Task: estimate the r²SCAN with semicore states result for an O atom (bonded to 2 In and 2 Zn at 1.97 to 2.22 Å) in non-crystalline InGaZnO4 formed by cooling at 3 kelvin per picosecond (defect-free, quenched sample 1) (remark: such values missed their lab check; a learned potential made the glass).
Answer: ¹⁷O NMR quadrupolar coupling parameter C_Q 3.88 MHz